* Cs3Ta6Sn2Sb8 [R-3m, no. 166]: r2SCAN+rVV10 density 7.91 g/cm³, energy above competing phases -12 meV/atom, cohesive energy 4.65 eV/atom, states at Fermi level 0.29 per eV per atom
* RbCu3S2 [C2/m, no. 12], element: Cu, temperature: 600, vacancies: 0: PET-MAD, by classical dynamics activation energy of Cu's diffusion in the perfect crystal, in dynamics under a universal potential 0.25 eV
* BaScCu4 [P6/mmm, no. 191]: r2SCAN volume 20.0 Å³ per atom
* LiZn2AlTe4 [Pnma]: r2SCAN+rVV10 net moment 0.00 μB per atom
* La4Pb(310) surface [I4/m, no. 87]: r2SCAN+rVV10 surface energy 0.91 J/m²
* ThRh(111) surface [Cmcm, no. 63]: r2SCAN+rVV10 surface energy 1.45 J/m²
* Mo4CdB4 [P-4m2, no. 115]: r2SCAN+rVV10 volume 11.4 Å³ per atom
* PaOsSi3 [I4mm, no. 107]: r2SCAN volume 17.1 Å³ per atom
* TbNi12B6 [R-3m, no. 166]: r2SCAN (remark: 4f levels left out) calculated band gap 0.00 eV
* Cs3Ag3I2Br4 [I-4m2, no. 119]: r2SCAN+rVV10 density 5.02 g/cm³, energy above competing phases 20 meV/atom, cohesive energy 2.90 eV/atom
* BaTh2Cu6 [P6/mmm]: r2SCAN density 8.59 g/cm³, cohesive energy 4.26 eV/atom, states at Fermi level 0.50 per eV per atom
* CaAl2Si2-type BaMg2As2 [P-3m1]: HSE06 calculated least direct gap 2.18 eV, density 4.13 g/cm³, energy above competing phases -124 meV/atom